DFT results

cubic Rh₃La₄ (I4̄3d), (110) plane strained biaxially by +1% by GGA-PBE -> density of electronic states g(E) within roughly 0.4 eV on either side of the Fermi level 0.586 states/eV per atom, strain energy Es 1.125 meV atom⁻¹, average in-plane normal stress (+ tensile, − compressive) 0.742 GPa
tetragonal AlAuS₂ (P4/mmm), +1% biaxial strain parallel to (010), zero out-of-plane strain by rev-vdW-DF2 -> density of electronic states g(E) within roughly 0.4 eV on either side of the Fermi level 0.334 states/eV per atom, strain energy Es 2.211 meV atom⁻¹, average in-plane normal stress (+ tensile, − compressive) 2.133 GPa
PdSe2 (Pa-3), +1.5% biaxial strain in the (110) plane by GGA-PBEsol -> density of electronic states g(E) within roughly 0.4 eV on either side of the Fermi level 0.580 states/eV per atom, strain energy Es 3.306 meV atom⁻¹, average in-plane normal stress (+ tensile, − compressive) 1.744 GPa
TiMoS5 (Pmn21), at 3 GPa by RPBE -> density of electronic states g(E) within roughly 0.4 eV on either side of the Fermi level 0.567 states/eV per atom
orthorhombic In₂Mg₂Ba₄Si₃Ge (Fmm2) by GGA-PBE -> density of electronic states g(E) within roughly 0.4 eV on either side of the Fermi level 0.477 states/eV per atom
Ag2CuAl9 (P4/mmm), +2.4% biaxial strain in the (001) plane by WC -> density of electronic states g(E) within roughly 0.4 eV on either side of the Fermi level 0.357 states/eV per atom
HfZr4Ti3Si8 (Pm), -1.5% biaxial strain in the (001) plane by GGA-PBE -> density of electronic states g(E) within roughly 0.4 eV on either side of the Fermi level 0.351 states/eV per atom, strain energy Es 7.629 meV atom⁻¹, average in-plane normal stress (+ tensile, − compressive) -4.952 GPa
perovskite FeSrO₃, in the ferromagnetic phase by GGA-PBE -> density of electronic states g(E) within roughly 0.4 eV on either side of the Fermi level 0.218 states/eV per atom, spin polarization around the Fermi energy -25.23 %, largest atomic spin magnetic moment 2.709 μB; vs lab value: FeSrO3 (cubic perovskite, Pm-3m): ordered moment = 2.7 μB (for Fe, spiral order, near-stoichiometric oxygen)
Fe3CoPt3Ni5 (Pmm2), -2.25% biaxial strain in the (001) plane by GGA-PBE -> density of electronic states g(E) within roughly 0.4 eV on either side of the Fermi level 0.882 states/eV per atom, spin polarization around the Fermi energy -51.92 %, largest atomic spin magnetic moment 2.974 μB, strain energy Es 11.76 meV atom⁻¹, average in-plane normal stress (+ tensile, − compressive) -6.854 GPa
NbZrGe2O8 (P-4m2), at 1.5 GPa by GGA-PBEsol (remark: doubtful) -> density of electronic states g(E) within roughly 0.4 eV on either side of the Fermi level 0.174 states/eV per atom
Pt4GeSi3 (Cmc21) by GGA-PBEsol -> density of electronic states g(E) within roughly 0.4 eV on either side of the Fermi level 0.255 states/eV per atom
orthorhombic Os₄RuPd (Cmme) by WC -> density of electronic states g(E) within roughly 0.4 eV on either side of the Fermi level 1.554 states/eV per atom, largest atomic spin magnetic moment 0.005 μB, spin polarization around the Fermi energy 2.88 %
SnGeC12 (R3m) by GFN1-xTB (tight binding) -> density of electronic states g(E) within roughly 0.4 eV on either side of the Fermi level 0.224 states/eV per atom, isotropic shear modulus μ (Hill approximation) 180.2 GPa, VRH-averaged elastic modulus E 459.0 GPa, C11 715.9 GPa, C12 182.1 GPa, C13 133.1 GPa
Ru2Co2Cu3Al7 (P4mm), +0.8% biaxial strain in the (001) plane by GGA-PBE -> density of electronic states g(E) within roughly 0.4 eV on either side of the Fermi level 0.410 states/eV per atom, spin polarization around the Fermi energy -0.13 %, largest atomic spin magnetic moment 0.336 μB, strain energy Es 0.922 meV atom⁻¹, average in-plane normal stress (+ tensile, − compressive) 1.449 GPa
K2W3O9 (P-3m1), -1% uniaxial strain along [11-20] by GGA-PBEsol -> density of electronic states g(E) within roughly 0.4 eV on either side of the Fermi level 0.164 states/eV per atom, strain energy Es 1.193 meV atom⁻¹, σ (uniaxial, tension positive) -2.875 GPa
orthorhombic NbV₂TiO₈ (Cmm2), -2% uniaxial deformation along [001] by GGA-PBE -> density of electronic states g(E) within roughly 0.4 eV on either side of the Fermi level 0.365 states/eV per atom, spin polarization around the Fermi energy 86.91 %, largest atomic spin magnetic moment 1.346 μB
monoclinic Ti₂WNbO₈ (Pm) by rSCAN -> density of electronic states g(E) within roughly 0.4 eV on either side of the Fermi level 0.409 states/eV per atom
monoclinic IrRu₃O₈ (C2/m), (001) plane strained biaxially by +1.5% by r²SCAN -> density of electronic states g(E) within roughly 0.4 eV on either side of the Fermi level 0.476 states/eV per atom, average in-plane normal stress (+ tensile, − compressive) 4.861 GPa
NbMo3Se8 (Pmm2) by DFT-LDA (remark: doubtful) -> density of electronic states g(E) within roughly 0.4 eV on either side of the Fermi level 0.275 states/eV per atom
tetragonal NiCo₇Fe₈ (P4/mmm), +1% biaxial strain parallel to (001), zero out-of-plane strain by WC -> density of electronic states g(E) within roughly 0.4 eV on either side of the Fermi level 0.802 states/eV per atom, spin polarization around the Fermi energy -59.51 %, largest atomic spin magnetic moment 2.863 μB
orthorhombic Pd₇Fe₃Mn₂ (Fmmm), same cell size and shape as Mn₂Fe₃Ni₇ by r²SCAN (remark: doubtful: it relaxed to a cell whose proportions differ from the given one's by over 8%) -> density of electronic states g(E) within roughly 0.4 eV on either side of the Fermi level 0.546 states/eV per atom, spin polarization around the Fermi energy -50.92 %, largest atomic spin magnetic moment 3.572 μB
cubic BaFeO3 (Pm-3m), spins ferromagnetic by r²SCAN -> density of electronic states g(E) within roughly 0.4 eV on either side of the Fermi level 0.180 states/eV per atom, spin polarization around the Fermi energy 23.40 %, largest atomic spin magnetic moment 3.454 μB
trigonal Ta₂VC₃ (P3̄m1), same cell size and shape as HfTa₂C₃ by r²SCAN -> density of electronic states g(E) within roughly 0.4 eV on either side of the Fermi level 0.446 states/eV per atom
trigonal W₃Ti₂HfN₆ (P3m1), (0001) plane strained biaxially by +2% by vdW-DF -> density of electronic states g(E) within roughly 0.4 eV on either side of the Fermi level 0.409 states/eV per atom
monoclinic VTa₃Se₁₀ (Cm), (001) plane strained biaxially by +2% by GGA-PBE -> density of electronic states g(E) within roughly 0.4 eV on either side of the Fermi level 0.486 states/eV per atom, strain energy Es 5.086 meV atom⁻¹, average in-plane normal stress (+ tensile, − compressive) 1.332 GPa
tetragonal AlPt (P4/mmm), same cell size and shape as PtFe by GGA-PBE -> density of electronic states g(E) within roughly 0.4 eV on either side of the Fermi level 0.278 states/eV per atom
hexagonal WSe₃ (P6/mmm) by r²SCAN -> density of electronic states g(E) within roughly 0.4 eV on either side of the Fermi level 0.652 states/eV per atom
C14 Co₂Ta by r²SCAN -> density of electronic states g(E) within roughly 0.4 eV on either side of the Fermi level 1.312 states/eV per atom
Pu2C3-type Y₂C₃, +2.25% biaxial strain parallel to (001), zero out-of-plane strain by LAK -> density of electronic states g(E) within roughly 0.4 eV on either side of the Fermi level 0.317 states/eV per atom
Co9S8 (Fm-3m), -0.75% biaxial strain in the (110) plane by GGA-PBEsol -> density of electronic states g(E) within roughly 0.4 eV on either side of the Fermi level 0.389 states/eV per atom, strain energy Es 1.315 meV atom⁻¹, average in-plane normal stress (+ tensile, − compressive) -2.044 GPa
La2NiIn5Ga5 (I-4m2), +1.6% biaxial strain in the (001) plane by GGA-PBE -> density of electronic states g(E) within roughly 0.4 eV on either side of the Fermi level 0.384 states/eV per atom, strain energy Es 3.708 meV atom⁻¹, average in-plane normal stress (+ tensile, − compressive) 1.465 GPa
orthorhombic WVO₅ (Pmn2₁) by WC -> density of electronic states g(E) within roughly 0.4 eV on either side of the Fermi level 0.202 states/eV per atom, spin polarization around the Fermi energy 74.98 %, largest atomic spin magnetic moment 0.544 μB